With r2SCAN, we obtain for SrPb₂SnO (space group P4/mmm) a volume of 25.8 Å³/atom.

Calculations on Rb4TeSSe4 (space group Cm) with HSE06 yield a volume of 35.9 Å³/atom.

With MEAM (force field), we obtain for Nb₅Fe (space group Cmmm) a volume of 16.8 Å³/atom.

With PBEsol, we obtain for Cu₂CdPbTe₄ (space group Fmm2) a volume of 30.4 Å³/atom.